{"formula": "CH₂C(O)CHCO adsorbed on the Ru(10-11) surface", "xc": "RPBE//rev-vdW-DF2", "remark": "the same calculation in rev-vdW-DF2 missed its lab check", "formation energy (against CH4(g), H2O(g) and H2(g)) [eV]": 5.26}
{"formula": "CHOH adsorbed on Ir(111)", "xc": "RPBE//rev-vdW-DF2", "remark": "the same calculation in rev-vdW-DF2 missed its lab check", "formation energy (against CH4(g), H2O(g) and H2(g)) [eV]": 1.55}
{"formula": "a-InGaZnO₄ with interstitial Cl", "case": "at a site where it rests at charge -1 as a chloride ion, with Cl bonded to In at 2.64 Å, Zn at 2.64 Å, Fermi level at the conduction band minimum, against ½Cl2", "xc": "HISS", "remark": "a learned potential made the glass; not checked against measurements; one site in one model", "formation energy (charge -1) [eV]": -2.02}
{"formula": "MoO₂(C₂H₄)I adsorbed on the Mo(110) surface", "xc": "optB88-vdW//rev-vdW-DF2", "remark": "the same calculation in rev-vdW-DF2 missed its lab check", "formation energy (against Mo(s), CH4(g), HI(g), H2O(g) and H2(g)) [eV]": -3.69}
{"formula": "Rh(CH₂CHCH₂) adsorbed on the Rh(111) surface precovered with 11.9 × 10^14 O atoms/cm²", "case": "1.01 nm² cell", "xc": "r²SCAN+rVV10//rev-vdW-DF2", "remark": "the same calculation in rev-vdW-DF2 missed its lab check on clean surfaces; the layer rearranges into a higher form than its reference, and a lower one may exist; the slab's lower magnetic state isn't used", "formation energy (against Rh(s), CH4(g) and H2(g)) [eV]": 3.42, "change in adsorption energy from the clean surface (positive if weaker) [eV]": 0.11}
{"formula": "adsorbed SiCl₂SiCl₃ on silicon-terminated MoSi₂(10-11) (hexagonal polymorph)", "xc": "RPBE//rev-vdW-DF2", "remark": "the same calculation in rev-vdW-DF2 missed its lab check", "formation energy (against HCl(g), SiH4(g) and H2(g)) [eV]": -2.92}
{"formula": "CH₃CH(CH₂)CH₃ on the mixed aluminum/rhodium-terminated RhAl (110) surface", "xc": "optB88-vdW//rev-vdW-DF2", "remark": "the same calculation in rev-vdW-DF2 missed its lab check", "formation energy (against CH4(g) and H2(g)) [eV]": 2.26}
{"formula": "HfNBr₂ on the mixed hafnium/nitrogen-terminated HfN (100) surface", "xc": "r²SCAN+rVV10//rev-vdW-DF2", "remark": "the same calculation in rev-vdW-DF2 missed its lab check; the program warned about an electronic state", "formation energy (against Hf(s), HBr(g), NH3(g) and H2(g)) [eV]": -6.15}